crystal	symmetry	theory	result
CsCdMnCl₆	C2, no. 5	HSE06 hybrid DFT	calculated E_g (direct) 2.06 eV
Zn2SnSiAs4	I-4	HSE06 hybrid DFT	calculated E_g (direct) 1.37 eV; calculated energy gap including spin-orbit interaction 1.26 eV; calculated direct band gap with SOC 1.26 eV
BaSr₂Sn₃O₉	C2, no. 5	r2SCAN meta-GGA	calculated E_g (direct) 2.31 eV; calculated energy gap including spin-orbit interaction 2.27 eV
RbTaSiS5	P-1	HSE06 hybrid DFT	calculated E_g (direct) 1.57 eV; calculated energy gap including spin-orbit interaction 1.55 eV; calculated direct band gap with SOC 1.55 eV